Simulation summary

ε-titanium(II) oxide (101̄0) surface, t_film = 7.1 Å
functional: DFT-LDA
γ_surf: 2.38 J/m2

fcc indium metal (110) surface, t_film = 10.1 Å
functional: BLYP
γ_surf: 0.15 J/m2
measured: In (I4/mmm): mean surface energy = 0.6 J/m²

Y₅Ru₂ (001) surface in C2/c, no. 15, t_film = 3.6 Å
functional: PET-OMat-S (machine-learned potential)
γ_surf: 1.11 J/m2

Ge₅Si₂C (112̄0) surface in P3m1, no. 156, t_film = 3.8 Å
functional: GGA-PBEsol
remark: doubtful: the cells may differ in a second way, such as a distortion that only some of them made, so their differences needn't come from the stated change
γ_surf: 0.55 J/m2

ordered CdS₀.₅Se₀.₅ (112̄0) surface in R3̄m, no. 166, t_film = 4.0 Å
functional: GGA-PBE
γ_surf: 0.30 J/m2

SnMgO2 in P21/m, (010) surface, 3.5 Å film
functional: GGA-PBEsol
γ_surf: 0.78 J/m2

nickel monosilicide (001) surface in Pmmn, no. 59, t_film = 14.0 Å
functional: GGA-PBEsol
γ_surf: 2.12 J/m2

CaSb2 in Cmcm, (100) surface, 9.1 Å film
functional: GGA-PBE
remark: doubtful: it includes the strain energy of another functional's geometry
γ_surf: 0.63 J/m2

HfZr₂S₆ (0001) surface in P3̄m1, no. 164, t_film = 8.7 Å
functional: GGA-PBE
remark: doubtful: it includes the strain energy of another functional's geometry
γ_surf: 0.56 J/m2

HfNi₂Si₂ (100) surface in I4/mmm, no. 139, t_film = 7.4 Å
functional: r2SCAN meta-GGA
remark: doubtful: it includes the strain energy of another functional's geometry
γ_surf: 2.42 J/m2

beta-tritin tetranitride (0001) surface, t_film = 8.6 Å
functional: r2SCAN+rVV10
remark: doubtful: it includes the strain energy of another functional's geometry
γ_surf: 1.98 J/m2

LaFeSi (100) surface in P4/nmm, no. 129, t_film = 8.1 Å
functional: PET-OMat-S (machine-learned potential)
γ_surf: 1.21 J/m2

lanthanum orthoniobate (001) surface in I4₁/a, no. 88, t_film = 5.7 Å
functional: GGA-PBE
remark: doubtful: it includes the strain energy of another functional's geometry
γ_surf: 0.56 J/m2

Hg₃S₂Se (010) surface in Cm, no. 8, t_film = 19.0 Å
functional: PET-MAD-S 1.6 (machine-learned potential)
γ_surf: 0.20 J/m2

B1 magnesium monoxide (001) surface, t_film = 10.5 Å
functional: WC
remark: doubtful: it includes the strain energy of another functional's geometry
γ_surf: 0.97 J/m2
measured: surface energy = 1.15 J/m² ((001) face, extrapolated to 0 K)

Al₂B₃As₅ (112̄0) surface in R3m, no. 160, t_film = 7.2 Å
functional: GGA-PBEsol
γ_surf: 0.74 J/m2

tetragonal lanthanum oxide chloride (100) surface, t_film = 6.2 Å
functional: GGA-PBE
γ_surf: 0.68 J/m2

zincblende indium monophosphide (110) surface in F4̄3m, no. 216, t_film = 10.4 Å
functional: PET-OMAD-S (machine-learned potential)
γ_surf: 0.70 J/m2
measured: surface energy = 0.86 J/m² (single crystal, (110) face, indentation bend fracture)

ordered CdSe₀.₅Te₀.₅ (112̄0) surface in R3m, no. 160, t_film = 4.5 Å
functional: DFT-LDA
γ_surf: 0.31 J/m2

In₃P₂Sb (010) surface in Imm2, no. 44, t_film = 19.4 Å
functional: PET-OMat-S (machine-learned potential)
γ_surf: 0.56 J/m2

Ga2AlAs3 in Imm2, (010) surface, 6.0 Å film
functional: GGA-PBE
remark: doubtful: it includes the strain energy of another functional's geometry
γ_surf: 0.59 J/m2

β-gallium sesquioxide (100) surface in C2/m, no. 12, t_film = 17.9 Å
functional: GGA-PBEsol
γ_surf: 0.59 J/m2

Pb₃C₂Ge (112̄0) surface in P3m1, no. 156, t_film = 4.0 Å
functional: DFT-LDA
remark: doubtful: it includes the strain energy of another functional's geometry
γ_surf: 0.70 J/m2

Ti2AlSi3 in Amm2, (010) surface, 5.4 Å film
functional: PET-OMAD-S (machine-learned potential)
γ_surf: 2.19 J/m2

BaHg (110) surface in Pm3̄m, no. 221, t_film = 8.7 Å
functional: GGA-PBEsol
γ_surf: 0.50 J/m2

η-AuSn₄ (001) surface in Ccce, no. 68, t_film = 13.3 Å
functional: GGA-PBEsol
remark: doubtful: it includes the strain energy of another functional's geometry
γ_surf: 0.70 J/m2

YSc₃InN₅ (110) surface in I4mm, no. 107, t_film = 9.2 Å
functional: GGA-PBEsol
γ_surf: 1.06 J/m2

VCoSi (100) surface in Pnma, no. 62, t_film = 5.9 Å
functional: MACE-MPA-0 (machine-learned potential)
γ_surf: 2.91 J/m2

ordered Ga₀.₆Al₀.₄As₀.₈Sb₀.₂ (010) surface in Imm2, no. 44, t_film = 6.2 Å
functional: r2SCAN meta-GGA
remark: doubtful: it includes the strain energy of another functional's geometry
γ_surf: 0.75 J/m2

In₃PSb₂ (010) surface in Imm2, no. 44, t_film = 20.1 Å
functional: DFT-LDA
remark: doubtful: it includes the strain energy of another functional's geometry
γ_surf: 0.53 J/m2

bcc Fe in Im-3m, (001) surface, 8.5 Å film
functional: GGA-PBE
γ_surf: 2.58 J/m2
measured: Fe (Im-3m): mean surface energy = 2.17 J/m²

tetragonal SiS2 in I-42d, (110) surface, 6.0 Å film
functional: PET-OMat-S+D3(BJ) (machine-learned potential)
γ_surf: 0.77 J/m2